First-principles data

We ran LAK on r2SCAN geometries on an O atom (bonded to 4 Zn; 3.77 Å from the defect) at an O vacancy (charge 0; the missing O was bonded to 2 Ga and 1 Zn; nearest metals Ga at 1.6 Å, Ga at 1.8 Å, Zn at 2.5 Å, Zn at 3.0 Å and Zn at 3.4 Å) in a-Ga-Zn-O (cation ratio Ga:Zn = 1:5) (remark: such values missed their lab check; a learned potential made the glass; the sign means little, as η is near 1) and found that its oxygen-17 quadrupolar coupling C_Q is -2.66 MHz.
When the ionization equilibrium [Au(SO$_{4}$)(H$_{2}$O)]⁻ ⇌ H⁺ + [Au(SO$_{4}$)(OH)]²⁻ in water (ligand, in any protonation state: sulfate) is calculated with DLPNO-CCSD(T)/CBS//B3LYP-D4 plus ωB97M-V/SMD solvation with no outer waters and a literature proton hydration energy (remark: the same calculation in ωB97M-V/SMD missed its lab check; the method's mean absolute error on like measurements is 4.4 log units), the pKa value at 25 °C is 6.0.